First-principles data

## interstitial fluorine at the Σ = 11 (113)[1-10] symmetrical tilt grain boundary in fluorite-type CoSi2, most stable interstitial site that displaces no host atom, one solute atom per 0.94 nm²
DFT (r2SCAN) results
remark: not checked against measurements; it's nearly two separate defects in one place
segregation energy from its most stable form, which pushes one Co off its site into an interstice, in bulk CoSi2 (negative if bound): -1.57 eV